crystal	method	valence offset (film less substrate) [eV]	conduction offset (film less substrate) [eV]
P63/mmc BaAgSb(10-10)/Pm-3m Ca3PN(100)	r2SCAN+rVV10 with HSE06 band edges	0.946	-0.318